With MACE-MPA-0 (machine-learned potential), we obtain for the (10-11) surface of W7Cr6 (space group R-3m, no. 166) (12.4 Å film) a surface energy of 2.96 J/m². Calculations on the (100) surface of BaZn2AlSn (space group I4mm, no. 107) (6.9 Å film) with HSE06 (remark: doubtful: it includes the strain energy of another functional's geometry) yield a surface energy of 0.78 J/m².